{"compound": "C substituting for O, with F added, near the a-HfO₂/a-InGaZnO₄ interface", "system": "d_int = 6.1 Å (in a-InGaZnO₄, from interface #1)", "method": "DFT-HSE06", "remark": "one site in one model; includes a wider rearrangement of the stack; an unsure charge correction; not checked against measurements", "binding energy (positive if bound) relative to interstitial F 5.0 Å into the amorphous InGaZnO₄, Fermi level at the VBM of amorphous InGaZnO₄ [eV]": 0.98, "binding energy of F relative to interstitial F at 5.0 Å into the amorphous InGaZnO₄, positive for bound, E_F at the a-InGaZnO₄ midgap [eV]": 0.98, "binding energy (positive if bound) relative to interstitial F 5.0 Å into the amorphous InGaZnO₄, Fermi level at the CBM of amorphous InGaZnO₄ [eV]": 0.98}